Pb15MnS48 in P1
functional: r2SCAN+rVV10
theoretical density: 4.78 g cm⁻³
E_hull (compound itself excluded from the hull): 89 meV/atom
cohesive energy of the solid: 3.35 eV atom⁻¹

Zr₂Co₂Ga in Immm
functional: r2SCAN meta-GGA
cell volume per atom: 16.0 A^3/atom

TaBe(100) surface in Cmcm
functional: DFT (PBEsol)
work function: 4.18 eV

Al6Zr24N12F in Amm2, no spin
functional: r2SCAN meta-GGA
cell volume per atom: 15.6 A^3/atom